Simulation summary

Crystal; Space group; Case; Functional; Remark; Result
HoAl3(BO3)4; R32; (10-11) face, O-terminated, with O and B beneath, from the bulk band edges; HSE06 hybrid DFT; 4f levels left out; CBM depth below vacuum 1.17 eV
Sr3GeO5; I4cm; neutral Vac_O center, O-rich growth conditions, 8c site at fractional coordinates (0.14, 0.64, 0.89); r2SCAN meta-GGA; -; formation energy E_f 4.01 eV
AlCl3; C2/m; (010) face, terminated by 2 Cl, with Al beneath; r2SCAN+rVV10; -; surface energy σ 0.29 J/m²
Sc0.25Mn0.75Pd; P4/mmm; randomly substituted solid solution; r2SCAN meta-GGA; -; average volume per atom 15.5 Å3/atom
PtSe4; P21/c; (100) surface, ending in Se over Se and Pt; r2SCAN+rVV10; -; vacuum work function 5.08 eV
SrSn4; Cmcm; (001) face, terminated by a half-occupied layer of Sn, with Sn and SrSn beneath; r2SCAN meta-GGA; -; vertical relaxation of surface tin (negative towards the centre of the slab) -0.54 Å
Zr3O3N2; Cm; Vac_Zr center, site 2a: 0 0 0; r2SCAN with HSE06 band edges; -; "double donor level (+/2+) above E_v 0.86 eV; double donor level (+/2+) below E_c 3.02 eV"
wurtzite AlN; P63mc; O on N's site next to Y on Al's site; r2SCAN meta-GGA; -; "complex binding energy (positive means attraction) for (O_N-Y_Al)^{+} formed from O_N^{+} + Y_Al^{0} 0.57 eV; complex binding energy (positive means attraction) for (O_N-Y_Al)^{-} formed from O_N^{-} + Y_Al^{0} 0.82 eV"
ZnSbAsO6; P-31c; (0001) face, terminated by a half-occupied layer of Zn, with 3 O beneath; r2SCAN meta-GGA; -; surface energy σ 0.58 J/m²
NaEu(C2O4)(SO3)·3H2O; P-1; (110) surface, ending in O (out of OH2) over H, OS, O, 2 H (out of OH2) and H, from the bulk band edges; HSE06 hybrid DFT; -; ionisation energy 7.29 eV
C4H13N3NiO6V2; P-1; -; r2SCAN+rVV10; -; "net moment μ_net of the free-standing layer 2 μB per formula unit; monolayer thickness t (top to bottom atomic plane) 10.07 Å; basal spacing of the crystal 9.50 Å; minimum interlayer atom–atom distance 2.03 Å"
low quartz (SiO2); -; K_i–Mg_Si complex; HSE06 hybrid DFT; -; "acceptor level (-/0) above E_v 2.24 eV; acceptor level (-/0) below E_c 5.54 eV"
Rb2S5; P212121; (001) face, S-terminated, with RbS beneath; r2SCAN+rVV10; -; scalar surface stress ½ Tr f (positive if tensile) 0.1 N/m
Bi10Mo3O24; C2; neutral Bi vacancy, site 4c at 0.24 0.48 0.81, Bi-rich; r2SCAN meta-GGA; -; "defect formation energy without geometry optimisation 8.06 eV; total magnetic moment change ΔM 1 μ_B"
La10Se19; P42/n; F_Se center, Wyckoff site 2a, (x, y, z) = (0.25, 0.25, 0.25), atomic chemical potentials minimizing the defect formation energy; r2SCAN+rVV10 with HSE06 band edges; further charges may be stable; formation energy (E_F = E_g/2) 0.92 eV
wurtzite GaN; P63mc; P on N's site next to P on N's site; r2SCAN meta-GGA; -; "complex binding energy (positive means attraction) for (P_N-P_N)^{2+} formed from P_N^{+} + P_N^{+} 0.72 eV; complex binding energy (positive means attraction) for (P_N-P_N)^{0} formed from P_N^{0} + P_N^{0} -0.02 eV"